Simulation summary

PtFeCo3Ni3 (space group No. 99), -1.5% (001) biaxial strain
functional: PBE
electronic density of states near the Fermi level (within about 0.2 eV): 1.144 states/eV per atom
spin polarization near the Fermi level: -65.96 %
max. atomic spin moment m_s: 2.729 μB
strain energy: 4.609 meV/atom
average in-plane normal stress (+ tensile, − compressive): -3.745 GPa

W2MoSi6 (space group No. 12), +1% (010) biaxial strain
functional: LDA+SOC
electronic density of states near the Fermi level (within about 0.2 eV): 0.096 states/eV per atom

Ni3Sn4 (space group C2/m)
functional: r2SCAN
electronic density of states near the Fermi level (within about 0.2 eV): 0.377 states/eV per atom

ordered Ta0.25Nb0.75C (space group No. 44)
functional: revPBE
electronic density of states near the Fermi level (within about 0.2 eV): 0.854 states/eV per atom